Simulation summary

[HSE06-D3(BJ)//r2SCAN+rVV10] OH-terminated a-SiO₂, 4.1 OH/nm², etch step (*O)3Si(OH) + HCl(g) + H2O(g) → (*O)3SiCl + H2O(g) + H2O(g) (HCl replacing OH, with H2O as the proton's relay), at a site where one Si atom starts bonded to O at 1.59, O at 1.61, O at 1.64, O at 1.65 Å, 1.45 nm² cell (remark: not checked against measurements; a proton is already shared or passed in the adsorbed state; one patch of a glass that a learned potential made; one site of one small amorphous model; the surface is metastable, as it has a lower form): co-adsorption energy of both molecules before reaction (negative if bound) = -1.16 eV
[r2SCAN+rVV10] amorphous Si₃N₄ surface terminated with 4.3 NH₂ and 4.3 NH per nm², etch step (*N)2(*NH)Si(OH) + H2O(g) + H2O(g) → (*N)2Si(OH)2···*NH2 + H2O(g) (H2O adding across the Si-N back bond (to *NH), with a second H2O as the proton's relay), at the Si that starts bonded to O at 1.64, N at 1.71, N at 1.79 and N at 1.86 Å, 1.16 nm² cell (remark: not checked against measurements; one patch of a glass that a learned potential made; one site of one small amorphous model; the surface is metastable, as it has a lower form): co-adsorption energy of both molecules before reaction (negative if bound) = -1.42 eV